DFT results

| Crystal | Symmetry | Theory | Bulk modulus [GPa] |
|---|---|---|---|
| TaWB | Cmcm | r2SCAN | 309 |
| PbAu2F8 | P-1 | r2SCAN+rVV10 | 37 |
| Ca2Ni2Cu | Immm | r2SCAN+rVV10 | 72 |
| CuZnGaTe3 | Cm | r2SCAN | 52 |
| SrSn3Se4 | Pm-3m | r2SCAN+rVV10 | 53 |
| CaSmAlO4 | I4mm | r2SCAN | 179 |
| Zn2Sn2Sb3P | C2 | r2SCAN | 53 |
| TlNbO4 | P2/c | r2SCAN | 150 |